| compound | space group | system | experiment | method | remark | result |
|---|---|---|---|---|---|---|
| Li2ScO6I | R-3 | at 8 GPa | - | HSE06+BSE | - | binding energy of the lowest direct exciton 1.312 eV; energy of the lowest bright exciton 4.492 eV; refractive index at 589 nm with excitons 2.066 |
| BaSiF6 | Fm-3m | - | - | HSE06+BSE | - | binding energy of the lowest direct exciton 2.041 eV; refractive index at 589 nm with excitons 1.385 |
| Rb₂LiAlF₆ | #164 | -1% biaxial strain in the (11-20) plane | - | HSE06+BSE | - | binding energy of the lowest direct exciton 1.665 eV; refractive index at 589 nm with excitons 1.459 |
| hexagonal lanthanum oxide | - | +2.4% biaxial strain in the (10-10) plane | unstrained La2O3 (P-3m1): refractive index = 2 | HSE06+BSE | doubtful | binding energy of the lowest direct exciton 0.505 eV; energy of the lowest bright exciton 4.865 eV; refractive index at 589 nm with excitons 2.200 |